Computed values

HSE06 hybrid DFT run on monoclinic Pb4SnSe5 (space group C2/m) finished: formation energy per atom = -0.56 eV atom⁻¹
r²SCAN+SOC run on InGa2NAs2 (space group Imm2) finished: formation energy per atom = -0.20 eV atom⁻¹
rVV10 run on tetragonal LaZrBi (space group P4/nmm) finished: formation energy per atom = -0.56 eV atom⁻¹
PET-MAD-S 1.6 (machine-learned potential) run on hexagonal Si3C (space group P63mc) finished: formation energy per atom = 0.28 eV atom⁻¹